We ran HISS on Al on Si's site with added H near the interface of SiO2 on the polar faces of 4H-SiC (0.6 Å into the 4H-SiC from interface 1, the Si face, (0001), of 4H-SiC against SiO2) (remark: one site in one model; shallow levels aren't counted; its depth differs with its charge) and found that its lowest-energy charge state throughout the 4H-SiC gap is 0.00 e.